Simulation summary

| Formula | Theory | Remark | Sb height above the top atomic layer in charge state 0 [Å] | Atomic charge of Sb by Bader partitioning, total charge 0 [e] | net spin magnetic moment (q = -1) [μB] | Nearest-neighbor distance of the Sb atom (to Se) in the -1 charge state [Å] | Sb height above the top atomic layer in charge state -1 [Å] | Atomic charge of Sb by Bader partitioning, total charge -1 [e] |
|---|---|---|---|---|---|---|---|---|
| isolated antimony adatom on an unsupported 2H-WSe2 monolayer | HSE06 | such sites, shapes and spins missed their lab check | 3.58 | 0.03 | 0.0 | 2.47 | 2.46 | -0.18 |
| lone Sb adatom on free-standing Cairo-pentagonal monolayer PdSe2 | HSE06 | such sites, shapes and spins missed their lab check | 1.03 | 0.71 | 0.0 | 2.57 | 1.17 | 0.82 |